| compound | symmetry | system | method | remark | result |
|---|---|---|---|---|---|
| La-Ni-Ga compound LaNi2Ga5 | #71 | - | BLYP | - | formation energy from the elements -0.4 eV per atom |
| thortveitite-type scandium pyrogermanate | #12 | +3% biaxial strain in the (100) plane, other dimensions held | DFT (r2SCAN) | - | E_strained − E_unstrained 22.37 meV/atom; average in-plane normal stress (+ tensile, − compressive) 9.105 GPa |
| Ti-Zn-Ga compound Ti3Zn2Ga | #123 | - | DFT (r2SCAN) | - | ρ0 × λ (∥ c) 18.54 10⁻¹⁶ Ω m² |
| barium rhenium nitride (BaReN3) | #63 | on the lattice of BaMnN3 | DFT-PBEsol | - | lowest optical-branch frequency at the BZ center (negative for an imaginary mode) 90.30 cm^-1 |
| Mg2PN3 | #36 | -0.5% uniaxial strain along [001] | HSE06+BSE | - | ground-state direct-exciton binding energy 0.582 eV; BSE refractive index at 589 nm 2.091 |
| barium palladium oxide (BaPdO3) | #194 | - | DFT-PBEsol | - | mean atomic volume 14 Å³ per atom |
| Y3Au3Ag3Al2Ga | Imm2 | +3.6% uniaxial strain along [001] | DFT (r2SCAN) | - | lowest optical-branch frequency at the BZ center (negative for an imaginary mode) 11.73 cm^-1 |
| ScAlSi | Cmcm | - | DFT-PBEsol | - | lowest optical-branch frequency at the BZ center (negative for an imaginary mode) 157.7 cm^-1; λ 0.269; mean free path le of conduction electrons at 300 K 11.63 nm |
| Pd-Ag-Zn compound Pd2AgZn | #123 | - | rMS-RPBEl | doubtful | ⟨vF⟩ 9.640 10⁵ m/s |
| Ga5PAsSb3 | #160 | -1.6% biaxial strain in the (10-10) plane | DFT (r2SCAN) | - | lowest optical-branch frequency at the BZ center (negative for an imaginary mode) 36.65 cm^-1 |
| Ir-In compound IrIn6 | #123 | -1.5% biaxial strain in the (110) plane | DFT-PBEsol | - | mean atomic volume 23 Å³ per atom |
| ordered InP0.25As0.75 | #38 | - | DFT-PBEsol | - | lowest optical-branch frequency at the BZ center (negative for an imaginary mode) 41.37 cm^-1; lattice thermal conductivity (κxx + κyy + κzz)/3 at 300 K 23.15 W/m-K; average lattice thermal conductivity of the isotopically pure crystal at 300 K 23.19 W/m-K |
| magnesium cadmium zinc sulfide (MgCdZnS3) | #8 | - | DFT-PBEsol | - | static εr 8 |
| Mg2ScCu3 | P4/mmm | - | hybrid DFT (HSE06) | without LO-TO splitting | highest optical phonon frequency at Γ 262 cm^-1 |
| MnPtNi4 | Cmmm | +1.5% uniaxial strain along [100], other dimensions held | r²SCAN+rVV10 | - | DOS within ~0.2 eV of EF 0.737 states/eV per atom; near-EF spin polarization -50.73 %; largest local magnetic moment (spin contribution) 3.834 Bohr magnetons |
| Cs3La3TeS5 | #8 | - | DFT (r2SCAN) | - | static εr 12 |